r2SCAN+rVV10 gives a top In atom (originally bonded to 5 O) carrying 2 SCH3 (the surface has 2 H on its O atoms) on bare bixbyite In2O3(111) (1.78 nm² cell) (remark: a state may be metastable) a Bader net atomic charge (NAC) of In of 1.80 e, a total net charge on the ligands (Bader) of -0.88 e, a Δz of the In atom (positive outward) of 0.13 angstrom, a minimum bond length of the In atom to the surface of 2.06 angstrom and a number of bonds still linking the In atom to the surface of 4.